InAlP<sub>2</sub>(P-4m2):C_P 1.56%, 3.4×10²⁰ cm⁻³, ordered alloy, periodically repeated neutral dopants, lattice constants fixed at the undoped r2SCAN values, no SOC by TASK on r2SCAN geometries (remark: not checked against measurements) => energy of the conduction valley at 0.21 of the way from Γ to Z relative to the band edge (undoped host) 0.113 eV, change on doping in the energy of the conduction valley at 0.21 of the way from Γ to Z relative to the band edge -0.015 eV, energy of the conduction valley at R relative to the band edge (undoped host) 0.117 eV, change on doping in the energy of the conduction valley at R relative to the band edge -0.018 eV
InAlP<sub>2</sub>(P-4m2):O_P 3.12%, 6.8×10²⁰ cm⁻³, ordered alloy, periodically repeated neutral dopants, lattice constants fixed at the undoped r2SCAN values, no SOC by LAK on r2SCAN geometries (remark: not checked against measurements) => energy of the conduction valley at 0.21 of the way from Γ to Z relative to the band edge (undoped host) 0.137 eV, change on doping in the energy of the conduction valley at 0.21 of the way from Γ to Z relative to the band edge -0.039 eV, energy of the conduction valley at R relative to the band edge (undoped host) 0.323 eV
InAlP<sub>2</sub>(P-4m2):Ge_P 3.12%, 6.8×10²⁰ cm⁻³, ordered alloy, periodically repeated neutral dopants, lattice constants fixed at the undoped r2SCAN values, no SOC by TASK on r2SCAN geometries (remark: not checked against measurements) => energy of the conduction valley at 0.21 of the way from Γ to Z relative to the band edge (undoped host) 0.113 eV, change on doping in the energy of the conduction valley at 0.21 of the way from Γ to Z relative to the band edge 0.001 eV, energy of the conduction valley at R relative to the band edge (undoped host) 0.117 eV, change on doping in the energy of the conduction valley at R relative to the band edge 0.006 eV
Sn-doped InAlP<sub>2</sub> (P-4m2, 3.12% of In sites substituted, 3.4×10²⁰ cm⁻³), ordered alloy, periodically repeated neutral dopants, lattice constants fixed at the undoped r2SCAN values, no SOC by DFT-r2SCAN (remark: not checked against measurements; its carriers are neither clearly free nor bound) => energy of the conduction valley at 0.21 of the way from Γ to Z relative to the band edge (undoped host) 0.133 eV, change on doping in the energy of the conduction valley at 0.21 of the way from Γ to Z relative to the band edge 0.052 eV, energy of the conduction valley at R relative to the band edge (undoped host) 0.264 eV, change on doping in the energy of the conduction valley at R relative to the band edge 0.069 eV